crystal	space group	functional	bulk modulus K [GPa]
MnGa2Se2S2	P1	DFT-r2SCAN	42
CaMgRu2Ge2	P4mm	DFT-r2SCAN	82